DFT results

DFT (PBEsol) predicts that Fe<sub>3</sub>Mn in #65 (remark: without LO-TO splitting) has a top zone-centre optical mode of 334 cm⁻¹.
DFT (PBEsol) predicts that neutral Na<sub>K</sub> in BaNa<sub>4</sub>K in #187 (vs. pure elements, 36 atoms/cell) has a formation energy of 0.06 eV.
DFT-LDA gives Mn substituting for Ag (site 2 of 3) in NaAgCl2 in P3m1 (1 in 9) (remark: doubtful: it includes the strain energy of another functional's geometry) a substitution energy of 1.16 eV.
MACE-MPA-0+D3(BJ) (machine-learned potential) predicts that As<sub>S</sub> (3-fold site) in Sb<sub>2</sub>S<sub>3</sub> (antimony trisulfide) in #12 (1/18 substitution) has a substitution energy of 1.03 eV.
DFT (PBEsol) gives the Ni<sub>2</sub>GeSi(100) surface in #4 (9.3 Å thick film) a density of states N(E) averaged over approximately E<sub>F</sub> ± 0.2 eV of 0.406 states/eV per atom.
MACE-MPA-0 (machine-learned potential) gives neutral N<sub>Ga</sub> in GaScN<sub>2</sub> in #59 (vs. pure elements, 32 atoms/cell) a formation energy of 4.66 eV.
rev-vdW-DF2 predicts that a sheet of r-boron nitride in #160 (4-layer-thick film) has a mean NN distance of 1.450 Å, a z<sub>max</sub> − z<sub>min</sub> of the atomic positions of 9.860 Å and an average spacing between adjacent layers of 3.286 Å.
DFT (PBEsol) predicts that TiSiO<sub>4</sub> (titanium orthosilicate) in #5 has a cell volume per atom of 20.6 Å^3/atom.
r2SCAN+rVV10 predicts that a sheet of ZrHf<sub>3</sub>Se<sub>8</sub> in #12 (1 layer thick) has an ionization potential (IP) of 5.93 eV.
DFT (PBE) predicts that neutral O<sub>i</sub> in CdTe (cadmium telluride) (supercell size: 32 atoms, chemical potential limit: Cd-rich) has a formation energy of -0.09 eV.
DFT (PBEsol) predicts that neutral v<sub>Al</sub> (next to 10 Al and 2 Cu) in CuAl<sub>2</sub> in #47 (36 atoms per supercell) has a density of states N(E) averaged over approximately E<sub>F</sub> ± 0.4 eV of 0.333 states/eV per atom.
r2SCAN meta-GGA predicts that the CaBAs(010) surface in #12 (7.1 Å thick film) has a work function φ of 3.22 eV.